{"compound": "BaMgAsBr", "space_group": "P4/nmm", "system": "-2% biaxial strain in the (110) plane", "method": "r²SCAN", "wavenumber of the lowest-lying optical phonon at the Brillouin zone centre (negative if imaginary) [cm⁻¹]": 46.53, "ε∞ (isotropic average)": 6.269, "long-wavelength index of refraction (isotropic average)": 2.504}
{"compound": "GaRhTiMg", "space_group": "F-43m, no. 216", "method": "PBEsol", "wavenumber of the lowest-lying optical phonon at the Brillouin zone centre (negative if imaginary) [cm⁻¹]": 168.1, "ε∞ (isotropic average)": 23.51, "long-wavelength index of refraction (isotropic average)": 4.848, "optical anisotropy Δn (ne − no)": 0.000}
{"compound": "ZrSi2CGe2", "space_group": "Imm2, no. 44", "system": "+3% (100) biaxial strain, out-of-plane dimension fixed", "method": "r²SCAN", "wavenumber of the lowest-lying optical phonon at the Brillouin zone centre (negative if imaginary) [cm⁻¹]": 62.10}
{"compound": "ThLiNTe", "space_group": "R-3m, no. 166", "method": "r²SCAN", "wavenumber of the lowest-lying optical phonon at the Brillouin zone centre (negative if imaginary) [cm⁻¹]": 68.02, "ε∞ (isotropic average)": 6.838, "long-wavelength index of refraction (isotropic average)": 2.615}
{"compound": "VTi2C3", "space_group": "P-3m1, no. 164", "method": "HSE06", "wavenumber of the lowest-lying optical phonon at the Brillouin zone centre (negative if imaginary) [cm⁻¹]": 188.3}
{"compound": "Be2Zn2TeS3", "space_group": "Cm", "method": "SevenNet-0 (machine-learned potential)", "wavenumber of the lowest-lying optical phonon at the Brillouin zone centre (negative if imaginary) [cm⁻¹]": 64.83}
{"compound": "CuIrTi", "space_group": "Cmcm, no. 63", "method": "r²SCAN", "wavenumber of the lowest-lying optical phonon at the Brillouin zone centre (negative if imaginary) [cm⁻¹]": 18.73}
{"compound": "Zn5BeSSe5", "space_group": "Pm, no. 6", "method": "r²SCAN", "wavenumber of the lowest-lying optical phonon at the Brillouin zone centre (negative if imaginary) [cm⁻¹]": 51.76, "ε∞ (isotropic average)": 6.103, "long-wavelength index of refraction (isotropic average)": 2.470}